Simulation summary

Task: estimate the RPBE on r2SCAN+rVV10 geometries result for a zero-bias junction of FE Hf0.5Zr0.5O2(001) (Pca2_1) with Ti-terminated TiN(111) on both sides (8 cation planes thick, ordered alloy, rock-salt TiN strained to fit the film, single domain, polarization counted from cubic fluorite, with Sn in place of all the outermost cations at its top interface, polarized toward the top interface) (remark: the same calculation in HSE06 missed its lab check; an interface reacted).
Answer: electron Schottky barrier height with polarization pointing away from the interface 0.89 eV, n-type SBH (polarization into the interface) 1.64 eV, p-type Schottky barrier with polarisation pointing away from the interface 3.30 eV and hole barrier height for polarization directed toward the interface 2.56 eV